First-principles data

Compound & System & Functional & Remark & ¹¹⁵In quadrupolar coupling constant C_Q [MHz] & Asymmetry η$_{Q}$ of the quadrupole coupling tensor \\
\hline
amorphous-phase InGaZnO$_{4}$ & In atom (bonded to 5 O; to 6 O without the defect; 2.41 Å from the defect) at an O vacancy holding two H (charge +2; as one H on metal and a hydroxyl; the missing O was bonded to 3 In and 1 Zn; nearest metals In at 2.0 Å, In at 2.3 Å, In at 2.4 Å, Zn at 2.4 Å and Zn at 3.0 Å) & r2SCAN meta-GGA & such values missed their lab check, which had only other elements; a learned potential made the glass & -127 & 0.85 \\